formula & symmetry & system & theory & remark & isotropic ¹⁷⁷Hf hyperfine coupling a [MHz] & axial ¹⁷⁷Hf hyperfine coupling b (A∥ = a + 2b) [MHz] \\
\hline
HfZrO4 & Pc & gallium–aluminum defect pair (Ga_Hf–Al_Hf), polar orthorhombic phase, Hf and Zr in alternate (001) planes, charge -1, spin 1/2, about C1 symmetry, nucleus: Hf with 7 O at 2.05 to 2.30 Å, 3.59 Å from the atom with the most spin & r²SCAN on HSE06 geometries & this charge is never the stable one; the isotropic part lacks core polarization & -9.09 & 0.49 \\
HfO2 & Pca21 & scandium–fluorine defect pair (Sc_Hf–F_O), charge +1, spin 1/2, on the O site with 3 Hf at a mean 2.10 Å, about C1 symmetry, nucleus: Hf with 7 O at 2.09 to 2.21 Å, 2.14 Å from the atom with the most spin & r²SCAN on HSE06 geometries & a lower, rearranged state exists; the electron may be partly the host's own; the isotropic part lacks core polarization & -19.6 & -0.73 \\
HfSiO4 & I41/amd & Al on Si's site next to La on Hf's site, charge -1, spin 1/2, about C1 symmetry, nucleus: Hf with 8 O at 2.05 to 2.30 Å, 2.05 Å from the atom with the most spin & hybrid DFT (HSE06) & the isotropic part lacks core polarization & -18.9 & 0.38 \\
β-Si3N4 & - & hafnium–hafnium defect pair (Hf_Si–Hf_Si), charge -1, spin 1/2, about C1 symmetry, nucleus: Hf with 5 N at 1.98 to 2.79 Å, part of the defect and with the most spin, mean of 2 alike & DD-PBE0 on HSE06 geometries & hardly checked against measurements for such a metal; the orbital term is left out, and may be large; the isotropic part lacks core polarization & 37.4 & 16.5 \\